Computed values

Compound	Symmetry	Case	Theory	Result
K2Ni3MnF12	R-3m	-	PBE+U	volume 15 Å³ per atom
Fe3Ni3AlSb	Amm2	under biaxial strain of -1.5% in the (001) plane	AM05	magnetization M 0.8 μ_B/atom